Formula, Space group, Case, Theory, Ionization potential [eV]
germanium(IV) selenide (GeSe2), "I-42d, no. 122", "(110) face, film thickness 8.5 Å", DFT (PBE), 6.1